NiScAlS4 (space group Pnma), no spin; r2SCAN+rVV10; density: 3.22 g/cm³; cohesive energy: 4.85 eV/atom
Mn₅TeCl₉ (space group P2₁2₁2, orthorhombic); r2SCAN+rVV10; density: 3.56 g/cm³; energy above competing phases: 38 meV/atom; cohesive energy: 3.61 eV/atom
CuSc₃O₆ (space group P3̄1m, trigonal); r²SCAN; density: 4.03 g/cm³; energy above competing phases: 173 meV/atom; cohesive energy: 6.18 eV/atom
SiAsS (space group P1̄, triclinic); r2SCAN+rVV10; density: 3.22 g/cm³; energy above competing phases: 67 meV/atom; cohesive energy: 4.01 eV/atom
Ti₂SnO₆ (space group P2₁/c, monoclinic); r2SCAN+rVV10; density: 5.32 g/cm³; energy above competing phases: 10 meV/atom; cohesive energy: 6.27 eV/atom
MnIn (space group P4/mmm); r²SCAN; density: 7.71 g/cm³; cohesive energy: 2.84 eV/atom; states at Fermi level: 0.623 per eV per atom
Au₂RuO₆ (space group C2/m, monoclinic); r²SCAN; density: 7.51 g/cm³; energy above competing phases: 223 meV/atom; cohesive energy: 3.61 eV/atom
alpha-SnS; r2SCAN+rVV10; density: 5.10 g/cm³; cohesive energy: 3.79 eV/atom; vs experiment: density = 5.08 g/cm³ (orthorhombic), cohesive energy = 682 kJ/mol (heats of formation)